{"compound": "rhombohedral Zr₃Si₃N₈", "space_group": "R3", "method": "GGA-PBE", "calculated smallest direct gap [eV]": 2.500}
{"compound": "trigonal Ga₄TeSeS₂", "space_group": "P3m1", "method": "HSE", "calculated smallest direct gap [eV]": 0.867}